First-principles data

When the (0 1 0) facet of monoclinic MnGa2O4 (manganese gallium oxide) in C2/m, no. 12 (4.5 Å film) is calculated with HISS (remark: not the ground state), the electron affinity (EA) is 3.02 eV.
We ran r2SCAN meta-GGA on a neutral ruthenium vacancy defect (VRu) (site 1 of 2) in orthorhombic AuRu2Y5 in Fmmm, no. 69 (32-atom cell, from the pure elements) and found that its energy of formation is 1.18 eV.
We ran revTPSS on arsenic at the oxygen position (AsO) (site 1 of 4) in monoclinic NiMgP2O7 in C2, no. 5 (1 in 21) (remark: doubtful: it includes the strain energy of another functional's geometry) and found that its substitutional energy is 6.68 eV.
When orthorhombic ZnPdLa in Pnma, no. 62 is calculated with r2SCAN meta-GGA, the E_f is -0.73 eV atom⁻¹.
We ran PET-OMat-S (machine-learned potential) on tetragonal NiPtCoFe in I-4m2, no. 119 and found that its elastic constant C44 is 121.2 GPa, its νH is 0.249, its polycrystalline longitudinal sound velocity is 4.455 km s⁻¹, its aggregate shear-wave velocity VS is 2.575 km s⁻¹ and its Debye temperature derived from elastic moduli is 367.8 K.
We ran r2SCAN meta-GGA on a (001) slab of MnSi2 (manganese disilicide) (about 15 Å thick) and found that its net magnetic moment μ is 0.56 μB per atom.
We ran r2SCAN meta-GGA on tetragonal Zn2Rh4MgGe in P4/mmm, no. 123 and found that its lattice parameter along the a axis is 4.246 Å and its c lattice constant is 6.044 Å.
When a (010) slab of AlTi2 (about 9 Å thick, with Cd for the outermost Al) is calculated with DFT (PBEsol), the net magnetic moment μ is 0.06 μB per atom.
When the (10-10) facet of hexagonal GaNi2La in P6_3/mmc, no. 194 (7.2 Å film) is calculated with r2SCAN+rVV10 (remark: doubtful: it includes the strain energy of another functional's geometry), the E_surf is 1.84 J m⁻².
When the (11-20) surface of Sn3SeTe2 in P-3m1 (4.4 Å film) is calculated with WC, the electron affinity (EA) is 3.59 eV.
When cubic BiInRbCsI6 in F-43m, no. 216 is calculated with PET-OMat-S (machine-learned potential), the E_f is -1.01 eV atom⁻¹.
We ran HSE03 on the (010) surface of La2PtSi2 in C2/m (4.3 Å film) and found that its calculated band gap is 0.00 eV.